Calculated properties

Within MACE-MPA-0 (machine-learned potential), Ba2SrInC (space group P4/mmm) (remark: doubtful: the cell is unstable against strain in DFT) is found to have an elastic constant C44 of 17.09 GPa, a Poisson's ratio (Hill average) of 0.249, a longitudinal speed of sound in a polycrystal of 3.076 km/s, a transverse speed of sound in a polycrystal of 1.777 km/s and an elastic Debye temperature of 179.5 K.
Within PET-OMat-S (machine-learned potential), Sc4BiSb3S4 (space group I4mm) is found to have an elastic constant C44 of 24.09 GPa, a Poisson's ratio (Hill average) of 0.248, a longitudinal speed of sound in a polycrystal of 4.458 km/s, a transverse speed of sound in a polycrystal of 2.579 km/s and an elastic Debye temperature of 299.2 K.
SrMg2SnSi (space group I4mm) was studied in r²SCAN, where its elastic constant C44 equals 30.86 GPa, its Poisson's ratio (Hill average) equals 0.232, its longitudinal speed of sound in a polycrystal equals 4.932 km/s, its transverse speed of sound in a polycrystal equals 2.914 km/s and its elastic Debye temperature equals 327.4 K.
YBiO2I2 (space group P4mm) was studied in MACE-MPA-0+D3(BJ) (machine-learned potential), where its elastic constant C44 equals 14.06 GPa and its Poisson's ratio (Hill average) equals 0.231.
Within PET-MAD-S 1.6 (machine-learned potential), BaMgBiF (space group P4/nmm) is found to have an elastic constant C44 of 24.80 GPa, a Poisson's ratio (Hill average) of 0.256, a longitudinal speed of sound in a polycrystal of 3.322 km/s, a transverse speed of sound in a polycrystal of 1.904 km/s and an elastic Debye temperature of 210.0 K.
W4Ag (space group I4/m) was studied in GGA-PBEsol, where its elastic constant C44 equals 117.7 GPa, its Drude plasma energy (mean over directions) equals 4.703 eV, its Drude plasma energy (in the basal plane) equals 4.370 eV, its Drude plasma energy (along c) equals 5.306 eV, its resistivity times mean free path, ρλ (mean over directions) equals 10.06 10⁻¹⁶ Ω m² and its resistivity times mean free path, ρλ (in the basal plane) equals 11.70 10⁻¹⁶ Ω m².
Within GGA-PBEsol, Ba2ScO4 (space group I4/mmm) is found to have an elastic constant C44 of 40.47 GPa, a Poisson's ratio (Hill average) of 0.290, a longitudinal speed of sound in a polycrystal of 5.425 km/s, a transverse speed of sound in a polycrystal of 2.948 km/s and an elastic Debye temperature of 388.0 K.
Within PET-OMAD-S (machine-learned potential), MgCdSTe (space group R3m) is found to have an elastic constant C44 of 10.83 GPa, a Poisson's ratio (Hill average) of 0.358, a longitudinal speed of sound in a polycrystal of 3.820 km/s, a transverse speed of sound in a polycrystal of 1.797 km/s and an elastic Debye temperature of 197.6 K.